Computed values

* tetragonal HfZr4Zn3 in P4/mmm: HISS (remark: doubtful: it relaxed to a cell whose proportions differ from the given one's by over 8%) near-Fermi-level density of states (DOS, window half-width ≈ 0.4 eV) 0.534 states/eV per atom
* molybdenite (molybdenum(IV) sulfide) in P6_3/mmc, molybdenum-site sodium (NaMo), 1 in 18: B3LYP net spin magnetic moment per cell 1 μ_B, largest local spin magnetic moment μ_spin 0.161 μ_B